Simulation summary

## O interstitial near the Si(110) interface with SiO<sub>2</sub>, 3.2 Å into the amorphous SiO2 from interface 1, bonded to 2 Si at charge 0, bonded to 1 H + 1 Si at charge -2
TASK results
remark: one site in one model; shallow levels aren't counted
charge state stable for all Fermi levels in the Si band gap: 0.00 e